Simulation summary

At the PBEsol level, Cd1 Hg2 S3 (space group No. 44) shows a V/N of 25.1 Å³ per atom.